crystal & space group & system & functional & remark & solute–vacancy binding enthalpy at 0 K (positive when the pair is bound) [eV] \\
\hline
OsAl & Pm-3m & La migration by the vacancy mechanism, on Al's site, paired with a vacancy of Al & RPBE on r2SCAN geometries & not checked against measurements; in the lowest pair an atom of Os has filled the Al vacancy and left its own site empty & 1.32 \\
RhAl & Pm-3m & Cd migration by the vacancy mechanism, on Al's site, paired with a vacancy of Al & optB86b-vdW on r2SCAN geometries & not checked against measurements & -0.05 \\